Computed values

unsupported 4-cation-layer (001) slab cleaved from ferroelectric o-Hf₀.₅Zr₀.₅O₂ (Pca21), slab with 2 O replaced per side in a 26 Å² cell (2 F per replaced atom), c as the polar axis, Hf planes alternating with Zr planes, positive/negative faces defined as cut
functional: r²SCAN on r²SCAN+rVV10 geometries
remark: not checked against measurements; the film left that phase as it relaxed, and what it became depends on the search; rough, as the bare film leaves this phase
energy change from the bare film (per O replaced by 2 F, taking up HF and giving off H2O, negative if favorable): -2.565 eV

free-standing (001) slab of tetragonal (P42/nmc) HfO₂ with 4 cation layers, 2 adsorbed H₂O per face per 25 Å² surface unit cell, indices based on a 3.6 × 3.6 × 5.2 Å unit cell
functional: one-shot HSE06 on r²SCAN+rVV10 orbitals and geometries
remark: the same calculation in r2SCAN+rVV10 missed its lab check; the film left that phase as it relaxed, and what it became depends on the search
energy change from the bare film (per H2O taken up, negative if favorable): -1.193 eV

free-standing (100) slab of tetragonal (P42/nmc) ZrO₂ with 8 cation layers, indexing cell: 3.6 × 3.6 × 5.2 Å, surface substitution: 3 O by 2 N, substitutions per face: 1 per 37 Å² cell
functional: HSE06 on r²SCAN+rVV10 geometries
remark: not checked against measurements; it may have no barrier to the lower form; rough, as the bare film leaves this phase; only metastable
energy change from the bare film (per 3 O replaced by 2 N, taking up NH3 and giving off H2O, negative if favorable): 4.575 eV